{"compound": "Li7TiO6", "space_group": "R3", "method": "GGA-PBEsol", "V/N [Å^3/atom]": 8.8}
{"compound": "zinc-blende cadmium(II) selenide", "space_group": "F-43m", "system": "-3% [001] uniaxial strain", "method": "vdW-DF-C09", "remark": "without LO-TO splitting", "highest-frequency Γ mode without LO–TO splitting [cm⁻¹]": 181, "expt.": "unstrained CdSe (zincblende, F-43m): zone-centre TO phonon 169 cm⁻¹ (300 K)"}
{"compound": "CrNbN2", "space_group": "P4/mmm", "system": "ferromagnetic (100) planes stacked antiferromagnetically", "method": "GGA-PBEsol", "magnetic moment [μ_B/atom]": 0.00}
{"compound": "Ga6N5As", "space_group": "Cm", "method": "PET-OMat-S (machine-learned potential)", "V/N [Å^3/atom]": 13.3}